[HSE] Si_2O≡Si dangling bond near the Si(001)/HfSiO₄ interface, 0.7 Å into the Si from interface 1, the upper (001) face of Si against HfSiO4, total charge 0, reaction: among the atoms of Si• + HCl, a step that breaks O-Hf and O-H and forms Si-H and Si-Cl (remark: one path at one site in one model; the start was held apart, and is no minimum; not checked against measurements): energy of the initial state with respect to the neutral dangling bond plus free HCl = 0.83 eV